First-principles data

| compound | space group | system | method | remark | result |
|---|---|---|---|---|---|
| Al4Hg3ZnSr2 | Amm2 | - | PET-OMAD-S (machine-learned potential) | - | ΔHf -0.36 eV atom⁻¹ |
| In3AlGe2S2 | C2 | - | LDA | doubtful: it includes the strain energy of another functional's geometry | ΔHf -0.31 eV atom⁻¹ |
| Mo4Se3 | R-3m | - | rVV10 | - | mean atomic volume 18.4 Å3/atom |
| Ga5Al2As4Sb3 | R3m | -1% biaxial strain in the (10-10) plane | SevenNet-0 (machine-learned potential) | - | strain energy Es 1.357 meV atom⁻¹; average in-plane stress (σxx + σyy)/2 (tensile > 0) -0.838 GPa |
| LiICl2 | P6_3/mmc | - | PBEsol+D3(BJ) | - | ΔHf -1.21 eV atom⁻¹ |
| Rh2MoTi3 | P4/mmm | - | SG4 | - | density of states within about 0.2 eV of the Fermi energy 0.693 states/eV per atom |
| SrPtAuIn | R3m | - | PBEsol | - | bulk elastic modulus 61 GPa |
| Ni2LuCaAs2 | P-3m1 | - | r2SCAN | doubtful | phonon-limited electrical resistivity ρc at 300 K 532.4 μΩ·cm |
| InAg2PdCo | P3m1 | - | LDA | - | magnetization M 0.36 μB per atom |
| Ag2Rh3Sb | P-3m1 | +1.2% biaxial strain in the (0001) plane | PET-OMAD-S (machine-learned potential) | without LO-TO splitting | ω_max(Γ) 221 cm^-1 |
| In2AlLaO6 | R-3 | - | QSGW | - | calculated band gap 5.36 eV |
| MgHF | I212121 | - | rev-vdW-DF2 | - | calculated band gap 4.71 eV |
| Ti2Mo2S5Se3 | P3m1 | - | HSE06+D3(BJ) | - | density of states within about 0.4 eV of the Fermi energy 0.118 states/eV per atom |
| SnZrS4 | P-3m1 | 2 + 2 superlattice | PET-OMat-S+D3(BJ) (machine-learned potential) | - | average κL at 300 K 7.966 W/m·K; in-plane (⊥ c) lattice thermal conductivity at 300 K 11.46 W/m·K; c-axis lattice thermal conductivity at 300 K 0.981 W/m·K; average lattice thermal conductivity of the isotopically pure crystal at 300 K 8.145 W/m·K |
| SnIn2CdN4 | I-42m | - | PBEsol+D3 | without LO-TO splitting | ω_max(Γ) 609 cm^-1 |
| Ga3Ru4Zr | P4/mmm | - | LDA | - | mean atomic volume 13.9 Å3/atom |